Calculated properties

Sr₂SnN in Cmcm / r2SCAN meta-GGA / ratio of the highest to the middle plasma frequency in r2SCAN 2.1